DFT results

B$_4$NP$_2$As (P3m1, #156), at 5 GPa / optB88-vdW / volume 10.6 Å³ per atom